Computed values

trigonal TaNbCN (space group P-3m1) by r2SCAN => computed band gap 0.00 eV
monoclinic ordered Cd₀.₅Zn₀.₅Al₁.₅In₀.₅O₄ (space group Cm) by optPBE-vdW => me* 0.27 m_0
rhombohedral Hf₂GaZn₃ (space group R-3m) by r2SCAN => out-of-plane (c-axis) ρλ product 12.08 10⁻¹⁶ Ω m²
NaAg4I5 (space group I4/mmm) by DSH+SOC => computed band gap 2.54 eV